First-principles data

We ran PET-OMAD-S (machine-learned potential) on ordered MoS$_{1.5}$Te$_{0.5}$ in P$\bar{3}$m1 (P3m1-type order, 5% pairs of dissimilar atoms) (remark: doubtful: it includes the strain energy of another functional's geometry) and found that its energy per atom referenced to the P3m1-ordered phase with 14% unlike pairs is 7.076 meV/atom.